DFT results

amorphous HfO₂ bearing 6.7 OH groups per square nanometer, surface O atom (bonded to 3 Hf, and to S of the adsorbate; 2.5 Å below the adsorbate-free surface's top heavy atom) beside intact adsorbed SO2, coverage 0.84 per nm² by r2SCAN+rVV10 (remark: one small patch, and a learned potential made the glass) -> shortest O–Hf bond 2.31 Å, longest O–Hf bond length 2.48 Å, r(O_surf–S_ads) 1.68 Å